{"formula": "Mn₂O₃Sr", "sg": "Cmmm", "xc": "DFT-PBE", "density of states within about 0.2 eV of the Fermi level [states/eV per atom]": 0.378, "spin polarisation near the Fermi level [%]": -32.49, "largest spin moment on one atom [μB]": 3.431}
{"formula": "PdAgCoIn", "sg": "P3m1", "xc": "DFT-PBE", "remark": "doubtful", "density of states within about 0.2 eV of the Fermi level [states/eV per atom]": 0.964, "spin polarisation near the Fermi level [%]": -61.00}
{"formula": "HfN₂Ti", "sg": "P4/nmm", "xc": "DFT (LDA)", "density of states within about 0.2 eV of the Fermi level [states/eV per atom]": 0.399}
{"formula": "In₂PSb", "sg": "R-3m", "case": "biaxial ε_∥ = +3%, (0001) plane", "xc": "DFT-PBEsol", "density of states within about 0.2 eV of the Fermi level [states/eV per atom]": 0.518, "mean Fermi velocity [10⁵ m/s]": 7.754, "energy relative to the unstrained cell [meV/atom]": 10.72, "mean in-plane stress, positive in tension [GPa]": 2.455}
{"formula": "NaPt₂", "sg": "Fd-3m", "case": "using the NaAg₂ cell parameters", "xc": "vdW-DF-cx", "remark": "doubtful", "density of states within about 0.2 eV of the Fermi level [states/eV per atom]": 0.494}
{"formula": "CoNiSi2", "sg": "Pmn21", "case": "on the lattice of PtNiSi2", "xc": "DFT-PBEsol", "density of states within about 0.2 eV of the Fermi level [states/eV per atom]": 0.388}
{"formula": "Mn₆PdRu", "sg": "P-6m2", "case": "biaxial ε_∥ = -0.75%, (0001) plane", "xc": "DFT-PBEsol", "density of states within about 0.2 eV of the Fermi level [states/eV per atom]": 1.086, "energy relative to the unstrained cell [meV/atom]": 2.200, "mean in-plane stress, positive in tension [GPa]": -4.215}
{"formula": "NiAs-type MoN", "sg": "P63/mmc", "xc": "PBE+rVV10L", "density of states within about 0.2 eV of the Fermi level [states/eV per atom]": 0.828}